1. melt-quenched amorphous InGaZnO4 (quench rate 270 K/ps), Zn atom (bonded to 3 O at 1.90 to 1.95 Å), defect-free, quenched sample 4: HSE06 on r2SCAN geometries (remark: such values missed their lab check; a learned potential made the glass) QCC C_Q for Zn-67 50.5 MHz